Computed values

Crystal & Symmetry & Method & Formation enthalpy [eV per atom] \\
\hline
NaBaRhH6 & F-43m, cubic & r²SCAN & -0.6 \\